First-principles data

compound  space group  system  method  density of electronic states g(E) within roughly 0.2 eV on either side of the Fermi level [states/eV per atom]
TiSnTaS6  P3m1  -1% uniaxial strain along [11-20]  DFT-r2SCAN  0.295
tetragonal SrAl6 intermetallic  P4/mmm  -  AM05  0.335
tetragonal Ta4RhSn intermetallic  I422  -  WC  0.850
tetragonal mercury gallium selenide HgGaSe2  I4/mcm  -  DFT (LDA)  0.437